Simulation summary

Cs<sub>2</sub>TiIBr<sub>4</sub>Cl in I4mm | PBEsol | K<sub>0</sub>: 11 GPa
ordered Ta<sub>2</sub>W<sub>0.5</sub>Mo<sub>0.5</sub> in P4/mmm | PET-OMat-S (machine-learned potential) | K<sub>0</sub>: 210 GPa
SrMg2SbBi in P3m1 | r2SCAN | K<sub>0</sub>: 39 GPa
ordered Li<sub>0.5</sub>Na<sub>0.5</sub>Cl in I-42d | SevenNet-l3i5+D3(BJ) (machine-learned potential) | K<sub>0</sub>: 22 GPa
TaNbN in P4/nmm | PBEsol | K<sub>0</sub>: 276 GPa
YInF<sub>4</sub> in C2/c | PBEsol | K<sub>0</sub>: 15 GPa
PtCoSi<sub>2</sub> in P2<sub>1</sub> | MACE-MPA-0 (machine-learned potential) | K<sub>0</sub>: 207 GPa
Ti<sub>3</sub>TaNb<sub>2</sub>W<sub>3</sub>Al<sub>3</sub> in Cmm2 | PBEsol | K<sub>0</sub>: 172 GPa
Ta<sub>2</sub>NbAu<sub>6</sub> in R-3m | HSE06 | K<sub>0</sub>: 203 GPa
NaSeO4 in P-1 | HISS | K<sub>0</sub>: 30 GPa
AlB<sub>2</sub>N<sub>2</sub>P in I-4m2 | PET-OMAD-S (machine-learned potential) | K<sub>0</sub>: 204 GPa
Ti<sub>4</sub>ZnPd in Cmmm | HSE06 | K<sub>0</sub>: 137 GPa
Ti<sub>4</sub>W in I4/m | SevenNet-l3i5 (machine-learned potential) | K<sub>0</sub>: 143 GPa
Mo<sub>3</sub>Rh<sub>2</sub>Ni in P-6m2 | HSEsol | K<sub>0</sub>: 297 GPa
TaNbSSe<sub>3</sub> in P3m1 | HSE06+D3(BJ) | K<sub>0</sub>: 63 GPa
IrPtNi<sub>2</sub>Ge<sub>2</sub> in P4mm | PBEsol | K<sub>0</sub>: 225 GPa
YScSb<sub>2</sub>O<sub>8</sub> in I-4m2 | HISS | K<sub>0</sub>: 149 GPa
Sc<sub>3</sub>N<sub>2</sub> in P-3m1 | PBEsol | K<sub>0</sub>: 129 GPa
Hg<sub>4</sub>MgSe<sub>2</sub>Te<sub>3</sub> in Imm2 | PET-OMat-S (machine-learned potential) | K<sub>0</sub>: 36 GPa
CuGa2Te4 in P-42m | PBEsol | K<sub>0</sub>: 39 GPa
Rh<sub>2</sub>GaB<sub>2</sub> in I4/mmm | HSE06 | K<sub>0</sub>: 232 GPa
Zr<sub>3</sub>Nb<sub>3</sub>SiAs<sub>2</sub> in P-62m | SevenNet-0 (machine-learned potential) | K<sub>0</sub>: 139 GPa
IrInS in Pmn2<sub>1</sub> | PBEsol | K<sub>0</sub>: 133 GPa
BaPt<sub>4</sub>Mg in F-43m | HSE06 | K<sub>0</sub>: 134 GPa
AlPbP in R3m | SevenNet-0 (machine-learned potential) | K<sub>0</sub>: 53 GPa
Al5Y in P4/mmm | HSE06 | K<sub>0</sub>: 69 GPa
CaCd4Zn2 in I4/mmm | PBEsol | K<sub>0</sub>: 59 GPa
YScPt in P4/nmm | PET-OMat-S (machine-learned potential) (remark: doubtful: the cell is unstable against strain in DFT) | K<sub>0</sub>: 81 GPa
Pb2ZnI6 in P-31m | PET-OMAD-S+D3(BJ) (machine-learned potential) | K<sub>0</sub>: 19 GPa
RhSn2 in Fm-3m | rev-vdW-DF2 | K<sub>0</sub>: 90 GPa
CdThBr<sub>6</sub> in C2/m | PET-MAD-S 1.6+D3(BJ) (machine-learned potential) | K<sub>0</sub>: 18 GPa
Ti<sub>4</sub>NbMo<sub>3</sub>N<sub>4</sub> in I4mm | SevenNet-l3i5 (machine-learned potential) | K<sub>0</sub>: 278 GPa